Simulation summary

At the LAK with a full core hole on r2SCAN geometries level, an O atom (neighbours Ga at 1.87 Å (which has 4 O), Zn at 1.89 Å (4 O), Zn at 2.02 Å (4 O)) in amorphous GaZnO_x (Ga/Zn = 1/2) (no defects, quench no. 4, restructured to lower energy, spectral broadening 1 eV, energy calibration based on the experimental peak position of ZnO) (remark: such values missed their lab check; a learned potential made the glass) shows an oxygen K-edge photoabsorption onset (defined by σ reaching 0.25 Mb) of 531.84 eV, an O K-edge XAS centroid (528–548 eV) of 538.30 eV, an E<sub>peak</sub> (O K-edge XAS, peak 1 of 4) of 534.1 eV, a hν at the 2nd of 4 O K-edge absorption maxima of 536.8 eV, an energy of the 3rd of 4 peaks in the O K-edge XAS spectrum of 539.9 eV and a position of the 4th of 4 absorption peaks at the O K edge of 543.9 eV.